Task: estimate the DFT (r2SCAN) result for Mo4W5 [I4/mmm].
Answer: volume per atom 16 Å³ per atom

Task: estimate the hybrid DFT (HSE06) result for AgCu4IrNi [Cm].
Answer: volume per atom 13 Å³ per atom

Q: What does MACE-MPA-0 (machine-learned potential) give for AlCoMn [P4/nmm]?
A: The volume per atom is 11 Å³ per atom.

Q: What does DFT (LDA) give for Cl2Li4O [I4/mmm]?
A: The volume per atom is 12 Å³ per atom.

Q: What does hybrid DFT (HSE06) give for In2RuZr6 [P-62m]?
A: The volume per atom is 22 Å³ per atom.

Task: estimate the rigid-ion Morse (force field) result for GeO6Ti2 [C222].
Answer: volume per atom 18 Å³ per atom

Q: What does PET-MAD-S 1.6 (machine-learned potential) give for Ir3CuZn4 [I4/mmm]?
A: The volume per atom is 13 Å³ per atom.

Task: estimate the optPBE-vdW result for Ti8Ni2CuAg [I4/mmm].
Answer: volume per atom 16 Å³ per atom

Q: What does DFT (PBEsol) give for FeMoTi2 [P4/mmm]?
A: The volume per atom is 14 Å³ per atom.

Task: estimate the DFT (PBEsol) result for Ag4InPd2Sb [Immm].
Answer: volume per atom 17 Å³ per atom

Task: estimate the DFT (PBEsol) result for HfZr3Co4Ni4In4 [P-43m].
Answer: volume per atom 15 Å³ per atom

Q: What does DFT (LDA) give for AsKLi2 [Pmmn]?
A: The volume per atom is 22 Å³ per atom.